First-principles data

[HSE06] Rh2CoAl (space group Fm-3m), (110) surface, 8.3 Å film: net moment = 0.8 μB/atom
[r²SCAN] SrScPd2Al (space group I-4m2), neutral Pd vacancy, 25-atom cell, from the pure elements: defect formation energy = 2.3 eV
[HSE06] Ag5Cu (space group P4/mmm): density of states within about 0.2 eV of the Fermi level = 0.239 states/eV per atom
[r²SCAN] hexagonal HfZrCSb (space group P6₃mc, hexagonal), point defect Sb_Hf (q = 0), 32-atom simulation cell: density of states within about 0.4 eV of the Fermi level = 0.459 states/eV per atom
[OFR2] MnIrPt2 (space group P4/mmm), neutral Mn-on-Pt antisite, 32-atom cell, from the pure elements (remark: doubtful: it includes the strain energy of another functional's geometry): defect formation energy = -0.2 eV
[r²SCAN] Sn2Si2CGe3 (space group Cmm2), P substituting for C (next to 4 Sn), 25% P: density of states within about 0.4 eV of the Fermi level = 0.103 states/eV per atom
[HSE06] triclinic Gd₃CuO₆ (space group P-1, triclinic), (110) surface plane, d_slab = 5.9 Å: largest spin moment on one atom = 6.914 μB
[MS-PBEl] tetragonal Au₄Ag (space group I4/mmm, tetragonal), point defect In_Ag, sublattice concentration 1/5: density of states within about 0.4 eV of the Fermi level = 0.274 states/eV per atom
[WC] MoW3Rh8 (space group Cm) (remark: doubtful: it includes the strain energy of another functional's geometry): energy of mixing from MoRh2 and WRh2 in the Cmcm structure = -0.582 meV/atom
[PET-OMat-S (machine-learned potential)] tetragonal YRhAu₂ (space group I4/mmm, tetragonal), (100) surface plane, d_slab = 8.0 Å: surface energy = 1.4 J/m2
[HSE06] tetragonal Zr₂ZnAl (space group I4/mmm, tetragonal), (100) surface plane, d_slab = 8.6 Å: calculated band gap = 0.0 eV
[HSE06] NaHgF3 (space group R3c), (11-20) surface, 11.7 Å film: electron affinity = 4.6 eV
[GGA-PBEsol] UMn4P2 (space group P42/mnm), neutral U vacancy, 28-atom cell (remark: doubtful): mean outward shift of the defect site's first shell of neighbours = -0.051 Å, largest shift of a host atom = 0.190 Å
[r²SCAN] tetragonal La₂Cr₂CSi₂ (space group I4/mmm, tetragonal), (100) surface plane, d_slab = 7.9 Å: net moment = 0.6 μB/atom
[LDA] Pt4Ag (space group C2/m), (001) surface, 6.0 Å film: work function = 6.3 eV
[r²SCAN] Pd7Cu3 (space group C2/m), neutral Pd vacancy (site 1 of 4), 30-atom cell: mean outward shift of the defect site's first shell of neighbours = -0.047 Å, largest shift of a host atom = 0.112 Å